With rev-vdW-DF2, we obtain for an adlayer of tmeda on Al/Ni-terminated NiAl(110) (1.64 nm² cell, tmeda: tetramethylethylenediamine) a work function (2.4 per nm²) of 2.82 eV and a mean Bader charge per adsorbate (2.4 per nm²) of -0.13 e.

Calculations on an As dopant on a B site in c-boron nitride with DD-RSH-CAM yield a distance from the As atom to its nearest neighbour, N (charge +2) of 1.72 Å, a displacement of the As atom from the lattice site (charge +2) of 0.00 Å, a distance from the As atom to its nearest neighbour, N (charge +1) of 1.76 Å, a displacement of the As atom from the lattice site (charge +1) of 0.21 Å, a distance from the As atom to its nearest neighbour, N (charge 0) of 1.79 Å and a displacement of the As atom from the lattice site (charge 0) of 0.36 Å.

With rev-vdW-DF2 on r2SCAN+rVV10 geometries, we obtain for single Ta atom on S-deficient freestanding monolayer 1T-ZrS2, one S atom removed from the top surface (remark: not checked against measurements; may not be converged; a trap on the path costs more to leave) a barrier to pass through the sheet from where it lands (from above) of 1.13 eV and a barrier to pass through the sheet from where it lands (from below) of 1.99 eV.

With r2SCAN on r2SCAN+rVV10 geometries, we obtain for an O atom (in C5H8InO3; bonded to C and In; one of 2 alike) of the adsorbed product of the step O-In(acac)2* + H2O → O-In(OH)(acac)* + Hacac (earlier: In(acac)3 binds at O-H and loses acac as Hacac) on InGaZnO4 (amorphous, 6.9 surface OH per nm²) (at a coverage of 0.86/nm²) (remark: one small patch, and a learned potential made the glass; the surface is metastable, as it has a lower form; the product may have lower forms) a Bader charge of O (ground state) of -1.22 e, a Bader charge of O (with the core hole, counting its charge) of -0.73 e, an adsorbate's gain of Bader electrons with the core hole (which overstates the charge transfer) of 0.15 and a range of the initial-state O 1s shifts over the like atoms (highest less lowest) of 0.10 eV.